Compound, Symmetry, Case, Functional, Mean distance to the nearest neighbour [Å], Distance between the film's outermost nuclei [Å], Shortest distance between two atoms [Å]
Hf2N, Pnnm, "(010) surface, 13.6 Å film", r2SCAN, 2.195, 12.54, 2.077
NdNi2P2(100) surface, I4/mmm, 3.9-Å-thick slab, PBEsol, 2.304, 2.018, 2.186
cadmium diarsenide(001) surface, P2_1/c, 8.2-Å-thick slab, r2SCAN, 2.464, 6.810, 2.392
La6GaSb2(10-10) surface, P-62m, 14.7-Å-thick slab, r2SCAN, 3.191, 13.08, 3.052
YbPb(110) surface, P4/mmm, 7.5-Å-thick slab, r2SCAN, 3.366, 5.143, 3.366
HfTa2C2, Immm, "(010) surface, 4.3 Å film", r2SCAN, 2.177, 2.454, 2.126
In2Sn7, P-31m, "(10-10) surface, 4.9 Å film", PBEsol, 3.116, 3.191, 3.005
BaWN3(001) surface, C2/m, 12.4-Å-thick slab, HSE06, 1.904, 10.85, 1.365